| formula | symmetry | theory | result |
|---|---|---|---|
| FePaH6 | R-3m | r²SCAN | ab-plane effective electron mass 6.2 m_e; electron m* (∥ c) 5.4 m_e |
| SrCaS2O8 | P-3m1 | r²SCAN | ab-plane effective electron mass 0.74 m_e; electron m* (∥ c) 0.68 m_e |
| Pb5I2F8 | R3m | r2SCAN+rVV10 | ab-plane effective electron mass 1.2 m_e |
| Co2Mn3TiP6O24 | P1 | r2SCAN+U | [110]-direction electron mass 0.81 m_e; [1−10]-direction electron mass 0.96 m_e |
| KNa4CuO2Se | P4/mmm | r²SCAN | ab-plane effective electron mass 1.1 m_e; electron m* (∥ c) 0.49 m_e |
| SnAuCe | P6_3mc | r²SCAN | ab-plane effective electron mass 0.73 m_e; electron m* (∥ c) 1.5 m_e |
| VMnNaSe3 | P2_1/m | r²SCAN | electron effective mass at 5° from the c axis 2.4 m_e; electron effective mass along the b axis 3.1 m_e; m_e* (5° from a*) 6.4 m_e |
| C6H21Cl3N2 | P21 | r2SCAN+rVV10 | effective electron mass at 3° to the [101] direction 0.94 m_e; effective mass of electrons in the plane perpendicular to that direction 0.90 m_e |